Cs3In2O6Tl (C2/m) was studied in MACE-MPA-0+D3(BJ) (machine-learned potential), where its bulk modulus B equals 81 GPa.

ZrTaO4F (P2221) was studied in PBEsol, where its bulk modulus B equals 165 GPa.

Within HSE06, Ca4IrLa4Ru (I4/mmm) is found to have a bulk modulus B of 37 GPa.

Within r2SCAN, AlCoIrNi (Pmmm) (remark: doubtful) is found to have a bulk modulus B of 217 GPa.